Calculated properties

ordered Sn0.5Ge0.5F2 (space group C2221)
functional: GGA-PBE
remark: doubtful: it includes the strain energy of another functional's geometry
energy of mixing from SnF2 and GeF2 in the P41212 structure: -0.602 meV/atom